Simulation summary

Within r²SCAN+rVV10, calibrated, CuSn2Sb3 (space group Cc) (element: Sn) is found to have a ¹¹⁹Sn isomer shift of 2.10 mm/s.